1. Bi$_2$O$_{10}$Se$_3$ (C2/c, #15), Au at the Se position (Au$_\text{Se}$) (4-fold site), site fraction 1/6: DFT-LDA total spin magnetic moment of the cell 3 Bohr magnetons, largest on-site spin moment 0.463 Bohr magnetons